Simulation summary

crystal & space group & functional & remark & ΔH_mix relative to PdNi₆AgIn₄ (Pmm2) and PdCo₆AgIn₄ (Pmm2) [meV atom⁻¹] \\
\hline
PdCo₃Ni₃AgIn₄ & No. 6 & LDA & doubtful: it includes the strain energy of another functional's geometry & 11.45 \\